DFT results

Formula; System; Method; Remark; Result
CH2NC adsorbed on Ir(111); -; rev-vdW-DF2; -; "net Bader charge on the adsorbate -0.23 e; work function change on adsorption (one adsorbate per 1.03 nm²) -0.59 eV; highest harmonic wavenumber of the adsorbate 3089 cm-1"
gaseous VO2Br⁻; doublet, anion of: bromodioxovanadium; ωB97X-D3(BJ); -; "V-O distance (center to ligand) 1.622 Å; V-Br distance 2.449 Å; Br-V-O angle 121 degrees; O-V-O angle 118 degrees"
the reaction CH3CH(CH3)C(CH3)CH3* → CH3C(CH3)C(CH3)CH3* + H* on Ru(10-15); -; optB88-vdW//rev-vdW-DF2; not checked against measurements; reaction energy (each species adsorbed separately) -0.71 eV
Fe⁻ formation from gaseous Fe(NO) by electron attachment with loss of neutral NO; -; r2SCAN-D4//ωB97X-D3(BJ); "not checked against measurements; a ground state's spin is unsure"; thermochemical threshold energy at 0 K 1.46 eV